Computed values

Crystal  System  Theory  Remark  Result
a-Al₂O₃ with a surface OH coverage of 7.2 per nm²  reaction MoCl5 → MoCl5* (between the inhibitors) at a full inhibitor layer of bis(dimethylamino)dimethylsilane (bound by SiMe2(NMe2)2 + H* → SiC4H12N* + C2H7N; 1.8 per nm²), surface cell area 1.11 nm², p = 10 Pa  transition-state theory on optB88-vdW//r2SCAN+rVV10  not checked against measurements; from a constrained structure, not a true saddle; one patch of a glass that a learned potential made; the product can fall back, so it assumes a further step that takes 1 s; the slab has a lower form; the top may be a constrained point on the way into the layer; with estimated vibrations  log10 of the net turnover frequency in s⁻¹ at 250 °C, neglecting competing reactions 2.5; log10 of the net turnover frequency in s⁻¹ at 400 °C, neglecting competing reactions -1.2; log10 of the net turnover frequency in s⁻¹ at 550 °C, neglecting competing reactions -3.6
bare (110) face of tungsten  reaction MoO2Br2 → MoO2Br* + Br* at a full inhibitor layer of bis(dimethylamino)dimethylsilane (bound by SiMe2(NMe2)2 → SiC4H12N* + C2H6N*; 1.3 per nm²), less one molecule per cell,, surface cell area 1.48 nm², p = 10 Pa  transition-state theory on r2SCAN+rVV10  not checked against measurements; an unconfirmed saddle; other bonds change too; with estimated vibrations  log10 of the net turnover frequency in s⁻¹ at 250 °C, neglecting competing reactions 4.1; log10 of the net turnover frequency in s⁻¹ at 400 °C, neglecting competing reactions 4.1; log10 of the net turnover frequency in s⁻¹ at 550 °C, neglecting competing reactions 3.9
bare (111) face of copper  reaction Si(OH)(OtBu)3 → C12H27O4Si* + H* (by O-H scission; Si(OH)(OtBu)3 = tris(tert-butoxy)(hydroxy)silane) at a full inhibitor layer of butanethiol (bound by BuSH → C4H9S* + ½ H2; 6.1 per nm²), surface cell area 1.48 nm², p = 10 Pa  transition-state theory on r2SCAN+rVV10  not checked against measurements; a structure isn't fully relaxed; a surface atom is drawn up, over an unknown barrier; an inhibitor lifts off the surface, over an unknown barrier; from a constrained structure, not a true saddle; includes a rearrangement of the surface; the final products' energy is unknown; with estimated vibrations  log10 of the net turnover frequency in s⁻¹ at 150 °C, neglecting competing reactions -52.1; log10 of the net turnover frequency in s⁻¹ at 250 °C, neglecting competing reactions -42.5; log10 of the net turnover frequency in s⁻¹ at 350 °C, neglecting competing reactions -35.9
a-SiO₂ with a surface OH coverage of 4.1 per nm²  reaction O-H* + Ru(EtCp)2 → O-Ru(EtCp)* + EtCpH (Ru(EtCp)2 = bis(ethylcyclopentadienyl)ruthenium) at a full inhibitor layer of (dimethylamino)dimethyl(octyl)silane (bound by SiMe2(nOct)(NMe2) + H* → SiC10H23* + C2H7N; 2.8 per nm²), surface cell area 1.45 nm², p = 10 Pa  transition-state theory on HSE06-D3(BJ)//r2SCAN+rVV10  not checked against measurements; from a constrained structure, not a true saddle; one patch of a glass that a learned potential made; the final products' energy is unknown; the slab has a lower form; with estimated vibrations  log10 of the net turnover frequency in s⁻¹ at 150 °C, neglecting competing reactions -87.4; log10 of the net turnover frequency in s⁻¹ at 250 °C, neglecting competing reactions -71.4; log10 of the net turnover frequency in s⁻¹ at 350 °C, neglecting competing reactions -60.4
aminated m-HfO₂(001) with 3.8 bridging NH₂/nm² and 3.8 bridging OH/nm²  reaction N-H* + Ru(tmm)(CO)3 → N-Ru(CO)3(tmm·H)* (Ru(tmm)(CO)3 = tricarbonyl(trimethylenemethane)ruthenium), surface cell area 1.06 nm², p = 10 Pa  transition-state theory on optB88-vdW//r2SCAN+rVV10  r2SCAN+rVV10 missed its lab check on sticking probabilities; a lower, reacted state exists; the product can fall back, so it assumes a further step that takes 1 s; the slab has a lower form; with estimated vibrations  log10 of the net turnover frequency in s⁻¹ at 150 °C, neglecting competing reactions -13.6; log10 of the net turnover frequency in s⁻¹ at 250 °C, neglecting competing reactions -13.5; log10 of the net turnover frequency in s⁻¹ at 350 °C, neglecting competing reactions -13.4; log10 of the net turnover frequency in s⁻¹ at 450 °C, neglecting competing reactions -13.3
bare (110) face of molybdenum  reaction MoF6 → MoF5* + F* at a full inhibitor layer of butanethiol (bound by BuSH → C4H9S* + ½ H2; 5.9 per nm²), surface cell area 1.54 nm², p = 10 Pa  transition-state theory on r2SCAN+rVV10  not checked against measurements; each molecule is taken to wait as the bound ion; from a constrained structure, not a true saddle; the adsorbed precursor is ionized, so this holds only at about one per cell; the inhibitors move aside, over an unknown barrier; the product can fall back, so it assumes a further step that takes 1 s; the top may be a constrained point on the way into the layer; with estimated vibrations  log10 of the net turnover frequency in s⁻¹ at 250 °C, neglecting competing reactions -1.7; log10 of the net turnover frequency in s⁻¹ at 400 °C, neglecting competing reactions -1.4; log10 of the net turnover frequency in s⁻¹ at 550 °C, neglecting competing reactions -3.3
bare (0001) face of ruthenium  reaction Si(NCO)4 → Si(NCO)3* + NCO* at a full inhibitor layer of (dimethylamino)trimethylsilane (bound by SiMe3(NMe2) → SiC5H14N* + ½ H2; 1.9 per nm²), less one molecule per cell,, surface cell area 1.57 nm², p = 10 Pa  transition-state theory on optB88-vdW//r2SCAN+rVV10  not checked against measurements; an unconfirmed saddle; the product can fall back, so it assumes a further step that takes 1 s; with estimated vibrations  log10 of the net turnover frequency in s⁻¹ at 150 °C, neglecting competing reactions -11.4; log10 of the net turnover frequency in s⁻¹ at 250 °C, neglecting competing reactions -8.9; log10 of the net turnover frequency in s⁻¹ at 350 °C, neglecting competing reactions -7.2
TiN (100), bare  reaction [C6H5N]H* + Mn(iPr-amd)2 → [C6H5N]Mn(iPr-amd)* + HiPr-amd (Mn(iPr-amd)2 = bis(N,N'-diisopropylacetamidinato)manganese) at a full inhibitor layer of aniline (bound by aniline → C6H6N* + ½ H2; 4.5 per nm²), surface cell area 1.78 nm², p = 10 Pa  transition-state theory on r2SCAN+rVV10  not checked against measurements; a structure isn't fully relaxed; from a constrained structure, not a true saddle; the final products' energy is unknown; with estimated vibrations  log10 of the net turnover frequency in s⁻¹ at 150 °C, neglecting competing reactions -56.7; log10 of the net turnover frequency in s⁻¹ at 250 °C, neglecting competing reactions -46.8; log10 of the net turnover frequency in s⁻¹ at 350 °C, neglecting competing reactions -40.0
amorphous Si₃N₄ surface with 4.3 NH₂ nm⁻² and 4.3 NH nm⁻²  reaction Mo(CO)6 → MoC6O6(NH2)* (in which the surface's Si-N bond parts, with what it took from the surface in brackets) at a full inhibitor layer of octylphosphonic acid (bound by OctPO3H2 + NH2* → PC8H18O3* + NH3; 4.3 per nm²), surface cell area 1.16 nm², p = 10 Pa  transition-state theory on rev-vdW-DF2//r2SCAN+rVV10  not checked against measurements; from a constrained structure, not a true saddle; its edge-sharing tetrahedra may be unusually reactive; one patch of a glass that a learned potential made; other bonds change too; the final products' energy is unknown; the slab has a lower form; with estimated vibrations  log10 of the net turnover frequency in s⁻¹ at 150 °C, neglecting competing reactions -96.4; log10 of the net turnover frequency in s⁻¹ at 250 °C, neglecting competing reactions -78.1; log10 of the net turnover frequency in s⁻¹ at 350 °C, neglecting competing reactions -65.6
wurtzite CoO(0001) with 5.7 bridging OH per nm² (a model of cobalt's native oxide), carrying the product of MoO2Cl2 → MoO2Cl* + Cl*  reaction MoO2Cl* + H2 → MoHO2* + HCl, surface cell area 1.40 nm², p = 10 Pa  transition-state theory on HSE06-D3(BJ)//r2SCAN+rVV10  not checked against measurements  log10 of the net turnover frequency in s⁻¹ at 150 °C, neglecting competing reactions -11.9; log10 of the net turnover frequency in s⁻¹ at 250 °C, neglecting competing reactions -9.2; log10 of the net turnover frequency in s⁻¹ at 350 °C, neglecting competing reactions -7.3; log10 of the net turnover frequency in s⁻¹ at 450 °C, neglecting competing reactions -6.0
bare Co(0001)  reaction Hf(MeCp)2Me2 → Hf(MeCp)Me2* + MeCp* (Hf(MeCp)2Me2 = dimethylbis(methylcyclopentadienyl)hafnium), 1.47 nm² cell, gas at 10 Pa  transition-state theory on rev-vdW-DF2//r2SCAN+rVV10  this method missed its lab check on sticking probabilities; crowded by its periodic images; from a constrained structure, not a true saddle; with estimated vibrations  log10 of the net turnover frequency in s⁻¹ at 150 °C, neglecting competing reactions -0.9; log10 of the net turnover frequency in s⁻¹ at 250 °C, neglecting competing reactions -1.3; log10 of the net turnover frequency in s⁻¹ at 350 °C, neglecting competing reactions -1.5; log10 of the net turnover frequency in s⁻¹ at 450 °C, neglecting competing reactions -1.6